{"formula": "amorphous In-Ga-Zn-O (In:Ga:Zn = 4:2:3)", "case": "Zn atom (bonded to 4 O; 3.39 Å from the defect) at an O vacancy holding one H (charge -1; as H on metal; the missing O was bonded to 1 In, 1 Ga and 1 Zn; nearest metals Zn at 1.8 Å, In at 1.8 Å, In at 2.8 Å, In at 2.9 Å and Ga at 3.1 Å)", "xc": "r2SCAN", "remark": "not checked against measurements; a learned potential made the glass; metals trap two of the electrons, and in HSE06 such forms are almost never as stable as charge +1; without the cell's charged background, about 0.2 eV higher per unit of positive charge; with the core hole its sign may differ", "initial-state Zn 1s binding-energy shift (relative to its element's mean in the defect-free film) [eV]": -0.18, "initial-state Zn 1s binding-energy shift (relative to the same atom without the defect) [eV]": -0.13}
{"formula": "thermal ALD of NiSi2 on its own Si-terminated (111) facet with Ni(iPr2DAD)2 in the first half-cycle and SiH3CH3 in the second", "case": "doses: 10 Pa for 2 s then 100 Pa for 10 s, with 5 s purges, iPr-dad: 1,4-diisopropyl-1,4-diazabutadiene", "xc": "a mean-field microkinetic model on rev-vdW-DF2 (worse than guessing on published processes)", "remark": "this model missed its lab check; growth from the precursor alone may be false; the model has no sink for the precursor's carbon, so any that stays limits growth; saturation is unsure, as dense layers rebuild the surface; unlimited, CVD-like growth from an endless supply of gas, with solid C favoured", "net Ni growth per cycle (400 °C) [atoms/nm²]": 0.44, "net Si growth per cycle (400 °C) [atoms/nm²]": 0.88}
{"formula": "the gas-phase dissociative ionization e⁻ + SiEt2Cl → SiEtCl⁺ + C2H5 + 2 e⁻", "xc": "r2SCAN-D4//ωB97X-D3(BJ)", "remark": "not checked against measurements", "thermochemical threshold energy at 0 K [eV]": 10.39}
{"formula": "gas-phase dissociative ionization e⁻ + ZnMe(NiPr2) → ZnMe + NiPr2⁺ (rearranged) + 2 e⁻", "xc": "r2SCAN-D4//ωB97X-D3(BJ)", "remark": "not checked against measurements", "thermochemical threshold energy at 0 K [eV]": 8.17}
{"formula": "h-boron nitride", "sg": "P6_3/mmc, No. 194", "case": "N vacancy (V_N), at the measured lattice, charge +1, atom: N with 3 B at 1.41 to 1.48 Å, 2.5 Å from the defect", "xc": "r2SCAN ΔSCF", "remark": "such values missed their lab check", "core-level N 1s binding-energy shift (relative to the perfect crystal) [eV]": 1.27, "initial-state part of the N 1s shift (relative to the perfect crystal) [eV]": 1.41, "final-state (screening) part of the N 1s shift (relative to the perfect crystal) [eV]": -0.14}
{"formula": "gas-phase ion-pair formation e⁻ + Rh(allyl)(CO)2 → Rh(CO)2⁻ + allyl⁺ + e⁻", "xc": "B2GP-PLYP-D3(BJ)//ωB97X-D3(BJ)", "remark": "not checked against measurements", "thermochemical threshold energy at 0 K [eV]": 8.95}
{"formula": "tetragonal (P42/nmc) ZrO2 with Ge on 6.25% of the cation sites, with the dopants filling adjacent cation planes in turn, normal to the polar phase's c axis", "case": "stress-free, Zr30Ge2O64 cell", "xc": "LDA", "remark": "not checked against measurements", "mean optical permittivity": 5.53}
{"formula": "[Ti(C2H4NO2)(OH)3(H2O)]⁰(aq)", "case": "distorted octahedral, singlet, ligand bound by 1 O on N and 1 carbonyl O, protonated at amide N; ligand, in any protonation state: acetohydroxamate", "xc": "B3LYP-D4/C-PCM with no outer waters", "highest harmonic wavenumber [cm-1]": 3830}
{"formula": "OH-functionalized amorphous SiO2 at 4.1 OH/nm²", "case": "etch step (*O)SiF3 + HBr(g) → *OH + SiBrF3(g) (HBr breaking the last Si-O back bond; once the site has reacted with 2 HF), reacting Si initially has nearest neighbors F at 1.56, 1.57 and 1.57 Å and O at 1.60 Å and loses its bond to the one at 1.60 Å, 1.45 nm² cell", "xc": "r2SCAN+rVV10", "remark": "one patch of a glass that a learned potential made; one site of one small amorphous model; the surface is metastable, as it has a lower form", "length of the new O-H bond in the product [Å]": 0.98}
{"formula": "monoclinic ZrO2", "sg": "P21/c", "case": "Cr on Zr's site, with the pure elements as reservoirs", "xc": "HSE06", "remark": "a hybrid suits this metal reservoir poorly; not checked against measurements", "formation energy with Fermi level in mid gap [eV]": 5.25, "most stable charge with Fermi level in mid gap [e]": -1, "formation energy with Fermi level at valence band top (charge +2) [eV]": 4.91, "formation energy with Fermi level at valence band top (charge +1) [eV]": 5.41, "formation energy with Fermi level at valence band top (charge 0) [eV]": 6.35, "formation energy with Fermi level at valence band top (charge -1) [eV]": 7.89}
{"formula": "cubic Au (gold)", "sg": "Fm-3m, No. 225", "case": "interstitial F atom (F_i)", "xc": "LAK + defect scattering theory", "residual resistivity in the dilute limit [μΩ cm per at.%]": 4.12}
{"formula": "Ta4N5", "sg": "I4/m", "case": "Al on Ta's site, rich limits set by the pure elements or spontaneous vacancies, ignoring other compounds", "xc": "optB86b-vdW on r2SCAN geometries", "remark": "not checked against measurements", "solution energy (Ta-rich, Al from bulk Al) [eV]": 0.54, "solution energy (N-rich, Al from bulk Al) [eV]": -2.01}
{"formula": "m-HfO2(-111) fluorinated to 18.3 F per nm²", "case": "etch step *HfF5 + HCl(g) → *HfF5-Cl + H (on 1 F) (HCl splitting its H-Cl bond), 1.31 nm^2 surface supercell", "xc": "r2SCAN+rVV10", "remark": "the surface is metastable, as it has a lower form", "Bader charge of the reacting O atom at the transition state [e]": -1.32, "Bader charge of the reacting Hf atom at the transition state [e]": 2.81, "Bader charge of the reacting Cl atom at the transition state [e]": -0.47, "Bader charge of the reacting H atom at the transition state [e]": 0.51}
{"formula": "Mo(110) with no preadsorbed species", "case": "band of the symmetric Mo-F stretch of F bonded to three Mo (one mode per cell) at the reacting site before the step F* + H* → HF (earlier: HF dissociates at a bond to H), supercell cross-section 1.1 nm²", "xc": "r2SCAN+rVV10", "remark": "not checked against measurements", "infrared intensity (per cell, field normal to the surface) [km/mol]": 2.7}
{"formula": "ferroelectric LiNbO3", "sg": "R3c", "case": "interstitial H", "xc": "HSE06", "remark": "a lower state may be missing; not checked against measurements", "emission width at 300 K (hole capture at charge 0) [eV]": 0.69}
{"formula": "reaction Ru(C6H6)(chd)* → Ru(chd)* + C6H6* on Ru(0001) precovered with 5.0 O per nm²", "case": "1.59 nm² cell, chd: 1,3-cyclohexadiene", "xc": "r2SCAN+rVV10//rev-vdW-DF2", "remark": "the same calculation in rev-vdW-DF2 missed its lab check on clean surfaces' barriers; any barrier to entering the layer is left out; DFT didn't follow the whole path; the saddle is mainly another motion than the bond's breaking", "energy of the transition state relative to the gas-phase reactant [eV]": -0.78}